Task: estimate the SevenNet-0+D3(BJ) (machine-learned potential) result for AsBrMg$_{2}$ in R3m, rhombohedral.
Answer: formation energy -0.81 eV per atom

Task: estimate the AM05 result for ordered Ge$_{0.5}$Si$_{0.5}$C in P3m1, trigonal (P3m1 ordered phase, 12% dissimilar pairs) (remark: doubtful: it includes the strain energy of another functional's geometry).
Answer: formation energy 0.07 eV per atom

Q: What does DFT-r2SCAN give for TaNb3P4 in Cc (Cc order with 50% unlike pairs) (remark: doubtful: it includes the strain energy of another functional's geometry)?
A: The formation energy is -1.07 eV per atom.

Task: estimate the PBE+D3(BJ) result for aluminum orthotantalate in P$\bar{6}$m2, hexagonal.
Answer: formation energy -1.97 eV per atom

Q: What does DFT (LDA) give for ordered Sc$_{0.6}$Ga$_{0.4}$N in I4/mmm, tetragonal?
A: The formation energy is -1.46 eV per atom.

In experiments on VS (phase not stated), the formation enthalpy is -45 kcal/mol (298 K).
Task: estimate the revPBE result for MnP-type vanadium(II) sulfide (remark: doubtful: it includes the strain energy of another functional's geometry).
Answer: formation energy -0.80 eV per atom

Q: What does DFT-PBEsol give for Co$_{3}$Cu$_{3}$Ni$_{2}$ in Pmm2, orthorhombic?
A: The formation energy is 0.11 eV per atom.

Task: estimate the DFT-PBE result for Fe$_{7}$Ge$_{6}$Tm$_{4}$ in Im$\bar{3}$m, cubic.
Answer: formation energy -0.41 eV per atom

Q: What does PBE+D3(BJ) give for ClSbTa in P3m1, trigonal?
A: The formation energy is -0.43 eV per atom.

Task: estimate the PW91 result for LiSr3NbO6 in R-3c.
Answer: formation energy -3.03 eV per atom

Task: estimate the DFT-PBE result for yttrium nickel manganite in P$\bar{6}$m2, hexagonal.
Answer: formation energy -2.42 eV per atom

Q: What does PET-OMat-S (machine-learned potential) give for ordered Sn$_{0.75}$Ge$_{0.25}$S$_{0.125}$Se$_{0.625}$Te$_{0.25}$ in Pm, monoclinic?
A: The formation energy is -0.32 eV per atom.

Task: estimate the DFT (LDA) result for ordered Ge$_{0.3125}$Si$_{0.6875}$ in Pm, monoclinic (remark: doubtful: it includes the strain energy of another functional's geometry).
Answer: formation energy 0.02 eV per atom

Task: estimate the DFT-PBEsol result for C$_{3}$Si$_{2}$Sn$_{3}$ in P3m1, trigonal.
Answer: formation energy 0.74 eV per atom

Q: What does DFT-PBE give for ordered PbHf$_{0.5}$Ti$_{0.5}$O$_{3}$ in P4/mmm, tetragonal?
A: The formation energy is -2.43 eV per atom.

Q: What does MACE-MPA-0 (machine-learned potential) give for BNaTe$_{2}$ in Amm2, orthorhombic (remark: doubtful: it relaxed to a cell whose proportions differ from the given one's by over 8%)?
A: The formation energy is -0.11 eV per atom.